DFT results

Formula, Symmetry, System, Functional, Remark, Highest phonon wavenumber at q = 0 (without LO–TO splitting) [cm^-1]
Ag2Zn, I4/mmm, "(100)-plane biaxial strain: +2.4%, cell clamped out of plane", HSE12s, without LO-TO splitting, 137
B7AlN8, P3m1, -, DFT (r2SCAN), without LO-TO splitting, 1280
BeCdSi2P4, I-4, -, DFT (r2SCAN), without LO-TO splitting, 518
Ga5PAs3Sb, Imm2, -, DFT (PBEsol), without LO-TO splitting, 339